compound; case; method; remark; result
bare (0001) face of ruthenium; "tetrakis(ethylmethylamido)hafnium adsorbed on a full inhibitor layer of bis(dimethylamino)dimethylsilane (bound by SiMe2(NMe2)2 → SiC6H17N2* + ½ H2; 1.9 per nm²), slab cell with a surface area of 1.57 nm²"; transition-state theory on r²SCAN+rVV10; "not checked against measurements; with estimated vibrations"; log10 of the molecular desorption rate constant in s⁻¹ at 150 °C 11.9
a-SiO₂ slab with 4.1 surface OH per nm²; inhibitor layer of pyridine (bound by pyridine → pyridine*), supercell area 1.45 nm², surface density 0.7 molecules per nm²; transition-state theory on ωB97M-V//r²SCAN+rVV10; "r2SCAN+rVV10 missed its lab check on layers' densities and losses; one patch of a glass that a learned potential made; the slab has a lower form; this layer may not form"; "log10 of the molecular desorption rate constant in s⁻¹ at 150 °C 4.4; log10 of the molecular desorption rate constant in s⁻¹ at 250 °C 6.8; log10 of the molecular desorption rate constant in s⁻¹ at 350 °C 8.3; log10 of the molecular desorption rate constant in s⁻¹ at 450 °C 9.5"
bare W(110); "(cyclopentadienyl)tris(dimethylamido)hafnium adsorbed on a full inhibitor layer of octylphosphonic acid (bound by OctPO3H2 → PC8H18O3* + ½ H2; 5.4 per nm²), less one molecule per cell,, 1.48 nm² cell"; transition-state theory on r²SCAN+rVV10; "not checked against measurements; the reference layer relaxed to a lower form; with estimated vibrations"; log10 of the molecular desorption rate constant in s⁻¹ at 150 °C 12.3
amorphous Al2O3 with 7.2 OH per nm²; "H2 adsorbed on a full inhibitor layer of pivalic acid (bound by tBuCOOH + OH* → C5H9O2* + H2O; 3.6 per nm²), 1.11 nm² cell"; transition-state theory on optB88-vdW//r²SCAN+rVV10; "r2SCAN+rVV10 missed its lab check on layers' densities and losses; one patch of a glass that a learned potential made; the slab has a lower form"; "log10 of the molecular desorption rate constant in s⁻¹ at 150 °C 12.2; log10 of the molecular desorption rate constant in s⁻¹ at 250 °C 12.1; log10 of the molecular desorption rate constant in s⁻¹ at 350 °C 12.1; log10 of the molecular desorption rate constant in s⁻¹ at 450 °C 12.0"